## YCo4In in F-43m
r²SCAN results
E$_{f}$: -0.10 eV per atom

## tetragonal Cs$_{4}$Rb$_{3}$Fe$_{2}$F$_{11}$ in I4/mmm
r2SCAN+U results
largest site-resolved magnetic moment: 3.44 μB
net magnetization: 0.00 T
E(lowest non-FM order) − E(FM): -24 meV per magnetic atom

## cubic Cs$_{2}$CaMgF$_{6}$ in Fm-3m
HSE results
calculated minimum direct band gap: 9.49 eV

## tetragonal BaSrTe$_{4}$ in P4/nbm
GGA-PBE results
calculated minimum direct band gap: 1.04 eV

## delafossite AgCrO$_{2}$
r²SCAN results
E$_{f}$: -1.67 eV per atom

## Ca6N3IF2 in P-3m1
r2SCANh results
E$_{f}$: -1.94 eV per atom

## Fe2BrF5 in Imm2
r2SCAN+U results
E$_{f}$: -2.22 eV per atom

## cubic TlLaTe$_{2}$ in Fm-3m
r2SCAN+rVV10 results
total magnetic moment per atom: 0.00 μ_B/atom

## tetragonal NiFeReO$_{6}$ in P4$_{2}$nm
r2SCAN+U results
E$_{f}$: -1.62 eV per atom

## monoclinic LiGeTaO$_{5}$ in Cc, start: r²SCAN
G0W0 from r2SCAN results
lowest direct E$_{g}$^QP (G0W0 from r2SCAN): 6.12 eV
E$_{g}$,dir − E$_{g}$ (G0W0 on r2SCAN): 0.00 eV

## orthorhombic Ca$_{4}$SnSBr$_{2}$ in Cccm
r2SCAN+rVV10 results
ρ: 3.46 g/cc
decomposition energy (negative if stable): 82 meV per atom
cohesive energy: 3.99 eV per atom

## ZnAsO2Br in P1
HSE06+D3 results
calculated energy gap: 4.19 eV

## orthorhombic Zr$_{6}$Os$_{7}$Si$_{5}$ in Pmm2
GGA-PBE results
V/N: 16.4 A^3/atom

## orthorhombic Cs$_{2}$RhH$_{5}$ in Cmcm
r²SCAN results
total magnetic moment per atom: 0.00 μ_B/atom

## delafossite CuRhO$_{2}$
r2SCAN+rVV10 results
E$_{f}$: -0.82 eV per atom

## K4TiMn2Sb4 in I-42m
r2SCAN+rVV10 results
total magnetic moment per atom: 0.00 μ_B/atom